DFT results

crystal  system  theory  remark  result
amorphous SiO2 with 4.1 OH per nm²  reaction WF6 → WF5* + F* (opening one of the surface's Si-O bonds), 1.45 nm² cell, gas at 10 Pa  transition-state theory on rev-vdW-DF2//r2SCAN+rVV10  this method missed its lab check on sticking probabilities; one patch of a glass that a learned potential made; the product can fall back, so it assumes a further step that takes 1 s; the slab has a lower form; with estimated vibrations  log10 of net reaction events per site per second at 150 °C, disregarding competing reactions -7.6; log10 of net reaction events per site per second at 250 °C, disregarding competing reactions -6.5; log10 of net reaction events per site per second at 350 °C, disregarding competing reactions -7.2; log10 of net reaction events per site per second at 450 °C, disregarding competing reactions -8.1
bare Ru(0001)  reaction [C6H13S]* + Hf(NMe2)4 → NMe2* + [C6H13S]Hf(NMe2)3 (Hf(NMe2)4 = tetrakis(dimethylamido)hafnium) at a full inhibitor layer of hexanethiol (bound by HexSH → C6H13S* + ½ H2; 5.7 per nm²), less one molecule per cell,, 1.57 nm² cell, gas at 10 Pa  transition-state theory on r2SCAN+rVV10  not checked against measurements; from a constrained structure, not a true saddle; the final products' energy is unknown; with estimated vibrations  log10 of net reaction events per site per second at 150 °C, disregarding competing reactions -51.7; log10 of net reaction events per site per second at 250 °C, disregarding competing reactions -43.1; log10 of net reaction events per site per second at 350 °C, disregarding competing reactions -37.3
a-Si3N4 slab terminated by NH2 (4.3 nm⁻²) and NH (4.3 nm⁻²)  reaction [C2H3O2]* + Ru(cymene)(chd) → [C2H3O2]Ru(cymene)* + chd (Ru(cymene)(chd) = (1,3-cyclohexadiene)(p-cymene)ruthenium) at a full inhibitor layer of acetic acid (bound by AcOH + NH2* → C2H3O2* + NH3; 4.3 per nm²), less one molecule per cell,, 1.16 nm² cell, gas at 10 Pa  transition-state theory on optB88-vdW//r2SCAN+rVV10  not checked against measurements; from a constrained structure, not a true saddle; its edge-sharing tetrahedra may be unusually reactive; one patch of a glass that a learned potential made; the slab has a lower form; the true top may be higher; with estimated vibrations  log10 of net reaction events per site per second at 150 °C, disregarding competing reactions -22.8; log10 of net reaction events per site per second at 250 °C, disregarding competing reactions -18.5; log10 of net reaction events per site per second at 350 °C, disregarding competing reactions -15.6
amorphous HfO2 with 6.7 OH per nm²  reaction [C4H4N]* + HfCp(NMe2)3 → NMe2* + [C4H4N]Hf(C5H5)(NMe2)2 (HfCp(NMe2)3 = (cyclopentadienyl)tris(dimethylamido)hafnium) at a full inhibitor layer of pyrrole (bound by pyrrole + OH* → C4H4N* + H2O; 3.3 per nm²), less one molecule per cell,, 1.19 nm² cell, gas at 10 Pa  transition-state theory on optB88-vdW//r2SCAN+rVV10  not checked against measurements; from a constrained structure, not a true saddle; one patch of a glass that a learned potential made; with estimated vibrations  log10 of net reaction events per site per second at 150 °C, disregarding competing reactions -5.3; log10 of net reaction events per site per second at 250 °C, disregarding competing reactions -2.7; log10 of net reaction events per site per second at 350 °C, disregarding competing reactions -2.9
amorphous Al2O3 with 7.2 OH per nm²  reaction OH* + OctPO3H2 → C8H18O3P* + H2O (OctPO3H2 = octylphosphonic acid), 2.22 nm² cell, gas at 10 Pa  transition-state theory on rev-vdW-DF2//r2SCAN+rVV10  this method missed its lab check on sticking probabilities; includes a surface proton's move; no saddle was found; one patch of a glass that a learned potential made; other bonds change too; the path is probably at a poor site; the slab has a lower form; with estimated vibrations  log10 of net reaction events per site per second at 150 °C, disregarding competing reactions -2.2; log10 of net reaction events per site per second at 250 °C, disregarding competing reactions 1.2; log10 of net reaction events per site per second at 350 °C, disregarding competing reactions 3.2; log10 of net reaction events per site per second at 450 °C, disregarding competing reactions 3.9
bare (110) face of tungsten  reaction HfCl4 → HfCl3* + Cl* at a full inhibitor layer of butanoic acid (bound by nPrCOOH → C4H7O* + O* + ½ H2; 4.0 per nm²), less one molecule per cell,, 1.48 nm² cell, gas at 10 Pa  transition-state theory on rev-vdW-DF2//r2SCAN+rVV10  not checked against measurements; from a constrained structure, not a true saddle; the inhibitors move aside, over an unknown barrier; the product can fall back, so it assumes a further step that takes 1 s; with estimated vibrations  log10 of net reaction events per site per second at 150 °C, disregarding competing reactions 3.8; log10 of net reaction events per site per second at 250 °C, disregarding competing reactions 3.2; log10 of net reaction events per site per second at 350 °C, disregarding competing reactions 1.9